With learned potential, on a structure that it relaxed and DFT didn't, we obtain for the K<sub>9</sub>Ca<sub>3</sub>Rh<sub>4</sub>Si<sub>4</sub> (001) surface (space group P4/mmm) an E<sub>ads</sub>(H) from an ML potential on its own relaxed geometry without DFT relaxation of -0.14 eV, a CO adsorption energy E<sub>ads</sub> by machine-learned force field (MLFF-optimised geometry, not re-optimised with DFT) of -1.05 eV and a MLIP adsorption energy of H relative to that of CO (MLIP-relaxed structure, no DFT relaxation) of 0.91 eV.